Computed values

r2SCAN+rVV10 run on unsupported 6-cation-layer ZrO2 (110) slab cleaved from the tetragonal P42/nmc phase, indexed with a = 3.6 Å, b = 3.6 Å, c = 5.2 Å, clean slab biaxially strained by -1.5% (remark: the same calculation in HSE06 missed its lab check; it may have no barrier to the lower form; only metastable; the k-mesh can miss a band edge) finished: ionisation energy from the bulk band edge (mean of both faces) = 8.18 eV
r2SCAN+rVV10 run on unsupported (100) nanosheet comprising 8 cationic layers of orthorhombic Pca21-Hf0.5Zr0.5O2, polar axis along c, alternating Hf and Zr planes, clean surfaces (remark: the same calculation in HSE06 missed its lab check; the k-mesh can miss a band edge) finished: E_vac − E_VBM(bulk) at the positive polar surface = 7.75 eV, IE from the bulk valence band edge (P⁻ face) = 8.05 eV
one-shot HSE06 on r2SCAN+rVV10 orbitals and geometries run on a free-standing (100) film of 6 cation layers cut from monoclinic (P21/c) HfO2, with 2 HF taken up on each face per 27 Å² cell (remark: not checked against measurements; sensitive to the arrangement of H; the k-mesh can miss a band edge) finished: VBM depth below the mean vacuum level of the two faces = 8.71 eV, mean electron affinity of the two faces = 2.76 eV, calculated band gap (counting any surface states) = 6.0 eV